Simulation summary

| formula | symmetry | system | theory | remark | result |
|---|---|---|---|---|---|
| AuAg4Sn | - | (010) film, about 9 Å thick (on the ordered crystal's own axes), with Ga for the outermost Sn | DFT-HSE06 | - | computed band gap Eg 0.0 eV |
| ZnGa2SSe3 | P1 | Hg substituting for Zn, 1 in 5 | PBEsol+D3(BJ) | doubtful: it includes the strain energy of another functional's geometry | substitution energy 0.7 eV |